{"compound": "La3FeO6 (lanthanum iron oxide)", "space_group": "Cmc21, no. 36", "system": "ferromagnetic", "method": "HSE06 hybrid DFT", "largest spin moment on one atom [μB]": 3.706}